First-principles data

1. perovskite-phase CaTiO3 with La occupying 4 of the Ca sites and Ga occupying 4 of the Ti sites in 8 formula units, single SQS, relaxed to zero stress: HSE06 on r2SCAN+rVV10 geometries (remark: not checked against measurements; the perovskite cell's tilts and polarity may come from its cation order) excess energy over a mechanical mixture of 0.5 perovskite CaTiO3 and 0.5 perovskite LaGaO3 21.8 meV per formula unit